Computed values

1. CsMnI3 (space group P63/mmc), +3% biaxial strain in the (0001) plane: hybrid DFT (HSE06) net spin moment 0.00 μB per atom
2. MnKCsF4 (space group I4mm, no. 107): DFT-PBEsol net spin moment 0.71 μB per atom